DFT results

r2SCAN run on tetragonal CaAg2ZrF8(100) in I-4, outermost layer F, subsurface F and 2 F, from the bulk band edges finished: EA = 3.46 eV
r2SCAN run on Ti0.975Ce0.025O2 in Pbca, random alloy finished: cell volume per atom = 10.8 A^3/atom
HSE06 run on zinc-blende Si0.5Ge0.5, F–O complex (F_{i}–O_{i}), ordered alloy phase finished: trap level E_t − E_v (+1/−1) = 0.43 eV, trap depth E_c − E_t (+1/−1) = 0.67 eV
HSE06 run on tetragonal Ta4Rh5Sb5(312) in I-4, outermost layer RhSb, subsurface Ta4Rh3Sb4, from the bulk band edges finished: EA = 3.35 eV